Simulation summary

Crystal	Space group	Case	Method	Result
Li2FeF4	Cmmm	-	r2SCAN+U	density 3.59 g/cm³; energy above competing phases 109 meV/atom
Cr2Mn4GeSiC2	Amm2	-	r²SCAN	bulk modulus 139 GPa
HoCoFeCl7	P-1	-	r2SCAN+U+rVV10	density 3.48 g/cm³; energy above competing phases 13 meV/atom
CuFeSc2O5	P-6m2	-	r2SCANh	theoretical band gap 1.56 eV
Bi2ScO6	P-62m	-	r²SCAN	formation energy -1.53 eV/atom
HfTi4V6O16	R-3m	-	r2SCAN+U	formation energy -2.80 eV/atom
TiW8Mn	R-3m	-	r²SCAN	largest atomic moment 3.12 μB; magnetisation 0.00 T; size of the spin polarisation at Fermi level 0.00 %; lead of parallel spins over the best other order -29 meV per magnetic atom
Fe4CoNiPd2Al8	I4/mmm	double counting: fixed, bands: pbesol, kelvin: 600	PBEsol+DMFT at 600 K with a fixed double counting	magnetic ions' share of the states at the poorer edge of the gap by DMFT, taken as 0 if there is no gap or a wide band sets it 0.00 %